formula	space group	case	theory	result
NbNi2	P6/mmm	with the lattice vectors of MoNi2	HSE	density of states within about 0.2 eV of the Fermi energy 0.677 states/eV per atom; largest local magnetic moment (spin contribution) 0.009 Bohr magnetons
beta-WP2	-	(100) in-plane biaxial strain of -1%	mTASK	density of states within about 0.2 eV of the Fermi energy 0.158 states/eV per atom